Task: estimate the r²SCAN result for Ca2NiRhSn4 (Amm2).
Answer: average interband ε₂ between 800 and 2500 nm 24

Task: estimate the r2SCAN+rVV10 result for LaMgSb2 (P4/nmm).
Answer: average interband ε₂ between 800 and 2500 nm 19

Task: estimate the r²SCAN result for LaMn2Si2 (I4/mmm).
Answer: average interband ε₂ between 800 and 2500 nm 19

Q: What does r²SCAN give for Au4Zn5 (C2/m)?
A: The average interband ε₂ between 800 and 2500 nm is 35.

Task: estimate the r²SCAN result for MnFe2Ru (I4/mmm).
Answer: average interband ε₂ between 800 and 2500 nm 40

Task: estimate the r²SCAN result for YRuPd2Ga4 (R-3m).
Answer: average interband ε₂ between 800 and 2500 nm 25

Q: What does r2SCAN+rVV10 give for Y8Bi3AsTe4 (R-3m)?
A: The average interband ε₂ between 800 and 2500 nm is 5.2.

Q: What does r²SCAN give for Ca2Ga3Si (Cm)?
A: The average interband ε₂ between 800 and 2500 nm is 29.

Task: estimate the r²SCAN result for HfSb2Zr3 (P-4m2).
Answer: average interband ε₂ between 800 and 2500 nm 29

Q: What does r²SCAN give for Co4RhSc5 (P4/mmm)?
A: The average interband ε₂ between 800 and 2500 nm is 33.

Task: estimate the r²SCAN result for Al2ScZn (Cmcm).
Answer: average interband ε₂ between 800 and 2500 nm 34

Q: What does r²SCAN give for Ga2La3Zn (P-3m1)?
A: The average interband ε₂ between 800 and 2500 nm is 35.

Task: estimate the r²SCAN result for Cu6NbS8Ti (P-4m2).
Answer: average interband ε₂ between 800 and 2500 nm 0.85

Task: estimate the r²SCAN result for In2Ir3Ti2 (R-3m).
Answer: average interband ε₂ between 800 and 2500 nm 20

Task: estimate the r2SCAN+rVV10 result for Ba2Bi2SSc2 (I4/mmm).
Answer: average interband ε₂ between 800 and 2500 nm 9.9

Task: estimate the r²SCAN result for InSn3Y4 (Pmm2).
Answer: average interband ε₂ between 800 and 2500 nm 19